PET-OMat-S (machine-learned potential) predicts that Pb3Mg2Se3TeS (Imm2) has a maximum zone-centre vibrational frequency of the computational cell of 255.8 1/cm.
PET-MAD-S 1.6 (machine-learned potential) predicts that Zn2Hg4Se3Te2S (Cm) has a maximum zone-centre vibrational frequency of the computational cell of 257.4 1/cm and an excess enthalpy over a mechanical mixture of P3m1 Hg4Zn2Se3Te3 and P3m1 Hg4Zn2Se3S3 of 5.800 meV/atom.
MACE-MPA-0 (machine-learned potential) gives SnPb3HgSe5 (Cm) a maximum zone-centre vibrational frequency of the computational cell of 142.0 1/cm.
DFT-r2SCAN predicts that Sn2GeSi3N8 (Cc) has a maximum zone-centre vibrational frequency of the computational cell of 997.4 1/cm and an excess enthalpy over a mechanical mixture of Cc Ge3Si3N8 and Cc Sn3Si3N8 of -25.58 meV/atom.
SevenNet-l3i5 (machine-learned potential) gives AuAgPd2Sb8 (I4/mmm) a maximum zone-centre vibrational frequency of the computational cell of 111.7 1/cm and an excess enthalpy over a mechanical mixture of P4/mmm PdAuSb4 and P4/mmm PdAgSb4 of 2.379 meV/atom.
EAM (force field) predicts that Pd2Ni2PtZr (Imm2) has a maximum zone-centre vibrational frequency of the computational cell of 355.6 1/cm.
PET-MAD-S 1.6 (machine-learned potential) gives Pb2SrBa7Te10 (Amm2) a maximum zone-centre vibrational frequency of the computational cell of 132.4 1/cm.
PET-OMAD-S (machine-learned potential) predicts that SnCu4 (P4/nbm) has a maximum zone-centre vibrational frequency of the computational cell of 270.4 1/cm.
PET-MAD-S 1.6 (machine-learned potential) gives Cs2CaICl3 (Immm) a maximum zone-centre vibrational frequency of the computational cell of 262.0 1/cm.
EAM (force field) predicts that Pt4Ni3CoFe4 (Imm2) has a maximum zone-centre vibrational frequency of the computational cell of 320.0 1/cm and an excess enthalpy over a mechanical mixture of P63/mmc FeCoPt and P63/mmc FeNiPt of -0.064 meV/atom.
MACE-MPA-0 (machine-learned potential) predicts that CaPb2SnTe3S (Pm) has a maximum zone-centre vibrational frequency of the computational cell of 172.2 1/cm and an excess enthalpy over a mechanical mixture of P2/m CaPb2SnTe4 and P2/m CaPb2SnS4 of 25.22 meV/atom.
r2SCAN+D3(BJ)-ATM predicts that Li3KCs2Se3O12 (Imm2) has a maximum zone-centre vibrational frequency of the computational cell of 975.5 1/cm.
DFT-HSE06 predicts that Hf2VGe2 (P4/mbm) has a maximum zone-centre vibrational frequency of the computational cell of 294.9 1/cm.
SevenNet-0 (machine-learned potential) gives Pd4Mo4VTi3 (I4mm) a maximum zone-centre vibrational frequency of the computational cell of 224.7 1/cm and an excess enthalpy over a mechanical mixture of P4/nmm VMoPd and P4/nmm TiMoPd of -2.061 meV/atom.
SevenNet-0 (machine-learned potential) predicts that WMoLu2N6 (R3) has a maximum zone-centre vibrational frequency of the computational cell of 728.1 1/cm and an excess enthalpy over a mechanical mixture of R3c LuWN3 and R3c LuMoN3 of -3.783 meV/atom.
DFT-PBEsol gives Sr2NiSbO6 (Fm-3m) a maximum zone-centre vibrational frequency of the computational cell of 717.0 1/cm, a ν (Hill average) of 0.255, a longitudinal wave velocity of the polycrystalline aggregate of 6.792 km s⁻¹, a polycrystalline transverse sound velocity of 3.894 km s⁻¹ and a Debye temperature (elastic) of 563.6 K.